formula & space group & system & theory & surface energy per unit area [J m-2] \\
\hline
LiK3Ge4 & Pnma & (111)-oriented surface & r2SCAN & 0.32 \\